Simulation summary

Ta2VC3(001) surface (#71), 18.3 Å film by LDA -> work function 4.36 eV
Lu2TaNbO8 (P2), Br substituting for O (site 1 of 4), 1 in 16 by PBE -> substitution energy 5.84 eV
Ru2Rh(001) surface (#15), 4.2 Å film by r²SCAN -> work function 5.11 eV
BaSrCaReS6 (#82) by PBEsol -> formation energy -1.24 eV per atom